We ran PET-OMat-S+D3(BJ) (machine-learned potential) on In4AlSb5 in I-4m2 (+2.25% shear strain between [110] and [001]) and found that its lowest optical phonon frequency at Γ (imaginary shown as negative) is 24.78 cm-1.
We ran PBEsol+D3(BJ) on GaPSiS in #156 and found that its lowest optical phonon frequency at Γ (imaginary shown as negative) is 85.29 cm-1.
We ran r2SCAN on KLiAgVTe₄ in #82 and found that its lowest optical phonon frequency at Γ (imaginary shown as negative) is 29.11 cm-1.
When Ga₂AlBN₄ in #111 is calculated with r2SCAN, the lowest optical phonon frequency at Γ (imaginary shown as negative) is 207.1 cm-1.
We ran r2SCAN on Zr₃N in #182 and found that its lowest optical phonon frequency at Γ (imaginary shown as negative) is 102.8 cm-1.
When SrHfNiAs₂ in #119 is calculated with PET-OMat-S (machine-learned potential), the lowest optical phonon frequency at Γ (imaginary shown as negative) is 70.89 cm-1.
We ran r2SCAN on Sn₆SiO₈ in #216 and found that its lowest optical phonon frequency at Γ (imaginary shown as negative) is -88.98 cm-1.
We ran PET-OMat-S (machine-learned potential) on TaTe₄ in #124 and found that its lowest optical phonon frequency at Γ (imaginary shown as negative) is 64.09 cm-1.
We ran r2SCAN on BeTe in #136 and found that its lowest optical phonon frequency at Γ (imaginary shown as negative) is 23.92 cm-1, its orientation-averaged phonon thermal conductivity at room temperature is 26.97 W/m·K, its phonon thermal conductivity κ_ph in the plane normal to c at room temperature is 21.25 W/m·K, its κ_ph ∥ c at room temperature is 38.41 W/m·K and its mean phonon thermal conductivity κ_ph at room temperature, excluding phonon-isotope scattering is 32.90 W/m·K.
When CaRu₂GeAs in #107 (under biaxial strain of +1% in the (100) plane, other dimensions fixed) is calculated with PBEsol, the lowest optical phonon frequency at Γ (imaginary shown as negative) is 137.5 cm-1.
We ran MACE-MPA-0 (machine-learned potential) on In₂Al₂NSb₃ in #160 and found that its lowest optical phonon frequency at Γ (imaginary shown as negative) is -126.2 cm-1.
We ran PBEsol on NaYSeTe in #24 (biaxially strained by -1.6% in the (001) plane) (remark: doubtful: it relaxed to a cell whose proportions differ from the given one's by over 8%) and found that its lowest optical phonon frequency at Γ (imaginary shown as negative) is 47.39 cm-1, its orientationally averaged electronic relative permittivity ε_r,∞ is 6.063 and its mean long-wavelength refractive index is 2.462.